Calculated properties

formula & symmetry & system & method & remark & result \\
\hline
HBr adsorption complex on clean Al(111) & - & molecular adsorption, coverage 0.91 nm⁻² & r2SCAN+rVV10 & at best metastable, as a reacted form is lower in r2SCAN+rVV10; some Bader basins are ill defined & net Bader charge on the adsorbate -0.11 e \\
diamond cubic elemental silicon & Fd-3m & substitutional Pd impurity, charge 0, atom: Si with 3 Si at 2.36 to 2.38 Å and 1 Pd at 2.37 Å, 2.4 Å from the defect & PBEsol ΔSCF on r2SCAN geometries & such values missed their lab check; the ground state's spin is unsure; one k-point can split like atoms by about 0.3 eV; the frozen core may make Si's shifts 10 to 20% too large; less sure, as charge may have moved towards the hole & core-level Si 2p binding-energy shift (relative to the perfect crystal) 0.12 eV \\
InGaZnO$_4$ (amorphous, quench rate = 3 K/ps) & - & O atom (bonded to 1 In, 1 Ga and 1 Zn; 3.92 Å from the defect) at interstitial H (charge -1; as a hydroxyl; nearest metals In at 2.5 Å, Zn at 2.6 Å, In at 2.6 Å, Ga at 2.8 Å and Zn at 2.8 Å) & HSE06 on r2SCAN geometries & such values missed their lab check; a learned potential made the glass; it may ionize in a larger cell; metals trap two of the electrons, and in HSE06 such forms are almost never as stable as charge +1 & quadrupole coupling C_Q of ¹⁷O 5.52 MHz \\
gas-phase reaction [AlH3]2 → 2 AlH3 & - & - & a collision-limit estimate on CCSD(T)//PBE0-D3(BJ) & not checked against measurements & log10 of an upper bound on the high-pressure rate constant in s⁻¹ (200 °C) 1.0; log10 of an upper bound on the high-pressure rate constant in s⁻¹ (300 °C) 3.7; log10 of an upper bound on the high-pressure rate constant in s⁻¹ (400 °C) 5.6 \\
In-Ga-O in the amorphous phase (In:Ga at. ratio 1:5) & - & In atom (neighbours O at 2.08, 2.12, 2.14, 2.23 and 2.25 Å; nearest metal Ga at 3.09 Å; 5.1 Å from the defect) at an O vacancy (charge +1; the missing O was bonded to 3 Ga; nearest metals Ga at 1.8 Å, Ga at 2.2 Å, Ga at 2.2 Å, Ga at 2.7 Å and Ga at 3.4 Å) & HSE06 on r2SCAN geometries & a learned potential made the glass; this form is never the stable one in HSE06 & net s spin on the atom (in its PAW sphere) 0.003 electrons; net p spin on the atom (in its PAW sphere) 0.001 electrons; net d spin on the atom (in its PAW sphere) 0.001 electrons \\
monoclinic HfO2 & P21/c & Sn on Hf's site, charge -1, spin 1/2, about C1 symmetry, nucleus: O with 3 Hf at 2.11 to 2.18 Å, 2.51 Å from the atom with the most spin & r2SCAN on HSE06 geometries & this charge is never the stable one; in a test radical the isotropic part was over 25% off the all-electron value & isotropic ¹⁷O hyperfine coupling a -37.3 MHz; axial ¹⁷O hyperfine coupling b (A∥ = a + 2b) -6.27 MHz \\
Si0.5Ge0.5(100)-(2×1), with one Cl on each dimer atom & - & etch step (*Ge)SiCl3 → *GeCl + SiCl2(g) (SiCl2 leaving; once the site has reacted with 2 HCl), at the Si that starts bonded to Cl at 2.03, Cl at 2.03, Cl at 2.04 and Ge at 2.43 Å, whose 2.03 Å bond breaks, whose 2.43 Å bond breaks, 1.22 nm² cell & HSE06-D3(BJ)//r2SCAN+rVV10 & not checked against measurements; includes the strain of a crowded layer; may include the relief of strain in an etched pit; one random arrangement of the alloy & reaction energy (to the adsorbed products, before desorption) 1.48 eV \\
gaseous IrMeCl⁺ & - & triplet, cation of: chloro(methyl)iridium & ωB97X-D3(BJ) & - & Ir-C distance 1.975 Å; Ir-Cl distance 2.123 Å; C-Ir-Cl angle 104 degrees \\
tetragonal moly disilicide & I4/mmm & Al atom occupying a Si lattice site, rich conditions defined by equilibrium with the elemental solids or by vacancy formation energies falling to zero, other intermetallic or compound phases disregarded & DFT (r2SCAN) & not checked against measurements; may not be converged with the cell's size & solution energy (Mo-rich, Al from bulk Al) -0.72 eV; solution energy (Si-rich, Al from bulk Al) -0.02 eV \\
Ru segregant at the Σ11 (332)[1-10] STGB in fcc Cu & - & energetically preferred site, 1.20 nm² of boundary area per solute atom & DFT (r2SCAN) & - & shortest Ru-Cu distance from the solute 2.53 Å; Bader charge of the Ru solute -0.20 e; Hirshfeld magnetic moment of the Ru solute 0.00 μB; Voronoi volume of the Ru solute 13.2 Å³ \\
TiN(111), with a full layer of O in the places of the next N, and H on one O in three versus amorphous SiO2 with 4.1 OH per nm² & - & initial uptake of MoOF4 with no inhibitor, precursor at 10 Pa & transition-state theory on optB88-vdW//r2SCAN+rVV10 (no better than guessing on published processes) & r2SCAN+rVV10 missed its lab check on sticking probabilities; first steps on ideal surfaces, not a film's selectivity; one patch of a glass that a learned potential made; the slab has a lower form; this approach missed its lab check on selectivity & log10 of the uptake rate on oxidised TiN over that on SiO2 (250 °C) 0.1; log10 of the uptake rate on oxidised TiN over that on SiO2 (400 °C) 0.8; log10 of the uptake rate on oxidised TiN over that on SiO2 (550 °C) 1.4 \\
rutile TiO2 with 1 Sn for Ti in 8 formula units & - & (101) film clamped to the lattice of SnO2, space group P1, the ideal rutile cell's axes, single domain at 0 K and fixed strain & DFT (PBEsol) & the same calculation in r2SCAN+rVV10 missed its lab check; for one orientation of the dopants; the cell is polar, so this may be a frozen ferroelectric's response; r2SCAN+rVV10 missed a lab check of how strain shifts anatase's soft mode; undoped rutile TiO2 comes out much too soft & polarization induced by 1 MV/cm (normal to the film, in the softer sense) 9.11 μC/cm²; energy density stored at 1 MV/cm (normal to the film, in the softer sense) 4.54 J/cm³ \\